With RPBE, we obtain for Ge transport along the Σ9 (221) symmetric [1-10]-tilt grain boundary in face-centered cubic Cu (remark: the same calculation in r2SCAN missed its lab check) an energy penalty for substitutional occupancy by Ge relative to its most stable state there of 0.00 eV, an energy of the Ge–vacancy complex on Cu sites above the most stable Ge configuration there of 0.45 eV and a ΔE of the Ge interstitial or interstitialcy vs. the most stable Ge configuration there of 0.84 eV. Calculations on CH3C(C)CH2* → CH2CC* + CH3* on Al-terminated RuAl(100) with optB88-vdW//rev-vdW-DF2 (remark: not checked against measurements) yield a reaction energy for separately adsorbed reactants and products of 0.19 eV. Calculations on Mo(Cu) in Cu2O (cuprous oxide) (space group Pn-3m) with DFT-HSE06 yield a distance between Mo and its nearest neighbor O in the -1 charge state of 1.73 Å and a Mo dopant offset from the lattice site at q = -1 of 0.49 Å. Calculations on Ru (ruthenium) (space group Fm-3m) ([100] tensile deformation with full transverse and shear relaxation) with DFT-r2SCAN (remark: past the first instability in r2SCAN) yield a tensile stress (true) at 7.5% extension of 24.4 GPa, a tensile stress (true) at 10% extension of 31.3 GPa, a tensile stress (true) at 12.5% extension of 37.5 GPa, a tensile stress (true) at 15% extension of 42.6 GPa, a tensile stress (true) at 17.5% extension of 46.2 GPa and a tensile stress (true) at 20% extension of 48.4 GPa. Calculations on the reaction Co(Me-amd)* → Co(CH3NC(CH2)NCH3)* + H* on Si-terminated CoSi2(111) (Me-amd: N,N'-dimethylacetamidinate) with r2SCAN+rVV10//rev-vdW-DF2 (remark: the same calculation in rev-vdW-DF2 missed its lab check) yield an energy barrier for the surface reaction from the adsorbed initial state of 1.45 eV. Calculations on gaseous GaF2Br (name: bromodifluorogallium) with r2SCAN-D4//ωB97X-D3(BJ) (remark: this method's mean absolute error is over its lab check's limit) yield a first vertical ionization energy of 11.78 eV. Calculations on one NH3 molecule in amorphous SiO2 of low density (at one cell's bottleneck, in a ring of 8 Si and 8 O atoms, centred 2.74 Å from the nearest atom of the undisturbed glass, closest contact H to O 2.21 Å) with PBE0-D3(BJ) on r2SCAN+rVV10 geometries (remark: not checked against measurements; the glass is a bond-switching model; the top is approximate, as no saddle converged) yield a percolation barrier for permeation through the glass, measured from the free gas of -0.14 eV and a migration barrier from the lowest-energy site to the highest saddle point on the most favorable path through the glass of 0.55 eV. With ωB97M-V//ωB97X-D3(BJ), we obtain for gaseous ScH(NH2) (name: amidohydridoscandium) (remark: not checked against measurements) an adiabatic electron affinity of 0.61 eV. With HSE06-D3(BJ)//r2SCAN+rVV10, we obtain for the etch step (*Si)SiH(OH)2 → *SiH + Si(OH)2(g) (Si(OH)2 leaving) on Si(111) with a full layer of H, one on each top Si atom (surface area of 1.15 nm² per cell) (remark: r2SCAN+rVV10 missed its lab check on barriers) an E_act of 2.17 eV and an Ea,rev (from the adsorbed products) of 0.61 eV. With ωB97M-V/SMD//B3LYP-D4, we obtain for the aqueous cleavage of the B-O bond of [B(OH)3-OSiH3]⁻ (a cluster model of borosilicate glass) by F⁻ (1 M etchant, +3 explicit H2O, dissociative route) (remark: this method missed its lab check; the change with temperature is unreliable; continuum solvation is poor at so high a charge) a ΔG‡ at 80 °C (maximum rise in G from the reactants or any prior minimum) of 72.7 kJ mol⁻¹ and a lg(k/s⁻¹) per bond from Eyring theory at 80 °C and c(etchant) = 1 mol/L of 2.1. Calculations on N on O's site in α-Al2O3 (space group R-3c) (charge +5, N relaxed off the site, like an interstitial beside a vacancy, no free-carrier scattering, 1e20 defects/cm³, averaged over directions) with r2SCAN + T-matrix and Boltzmann transport (remark: this method missed its lab check on dopants that give free carriers; the defect's scattering is probably a little low) yield a phonon thermal conductivity at 200 K of 40.4 W m-1 K-1, a phonon thermal conductivity at 400 K of 19.4 W m-1 K-1 and a phonon thermal conductivity at 600 K of 13.7 W m-1 K-1. With rev-vdW-DF2, we obtain for Mo(NtBu)2(NMe2)2 adsorbed on bare Mo(110) (coverage 0.65 per nm², intact) (remark: the same calculation in r2SCAN+rVV10 missed its lab check; at best metastable, as a reacted form is lower in r2SCAN+rVV10) an adsorption energy (negative if bound) of -4.69 eV. Calculations on the conversion of aqueous [Cu(H2O)6]²⁺ to [Cu(CH2N5)(H2O)5]⁺ by uptake of CH2N5⁻ and loss of H2O (ligand, in any protonation state: 5-aminotetrazolate) with PBE0-D3(BJ)/SMD//B3LYP-D4 with no outer waters (remark: the same calculation in ωB97M-V/SMD missed its lab check; the method's mean absolute error on like measurements is 8.8 log units) yield a log10 of the complex formation constant at 25 °C of 9.9. Calculations on 4H-SiC (P63mc) with P on 1.56% of the C sites (7.6×10²⁰ cm⁻³) (periodic array of neutral dopants, site beside 4 Si (hexagonal), at the undoped r2SCAN lattice, site symmetry 3m, no spin-orbit coupling) with HSE06 on r2SCAN geometries (remark: not checked against measurements; another form is close in energy, and other methods may prefer it) yield a free electrons per dopant of 1. Calculations on SiHCl3 adsorbed on Si-terminated IrSi(011) (axes b < a < c) with rev-vdW-DF2 yield a zero-point energy change on adsorption (ΔZPE) of -0.01 eV, a Bader charge on the adsorbate (net) of -0.03 e, a work function shift on adsorption at 1 adsorbate per 1.57 nm² of 0.00 eV and a harmonic ν_max of the adsorbate of 1919 1/cm. Calculations on a near-interface hydrogen interstitial in SiO2/Si(001) model 2 (1.9 Å into Si, measured from interface 2, 2 Si bonds (q = +1), 1 Si bonds (q = -1)) with HISS (remark: one site in one model; the same calculation in HSE06 missed its lab check) yield a trap energy ET − EV for the +1/0 transition, referenced to the Si valence band of 0.76 eV and a trap energy ET − EV for the 0/-1 transition, referenced to the Si valence band of 1.19 eV.